Computed values

compound	theory	incompressibility [GPa]	lab value
B1 NbC	SevenNet-0 (machine-learned potential)	295	bulk modulus = 300 GPa (ultrasonic)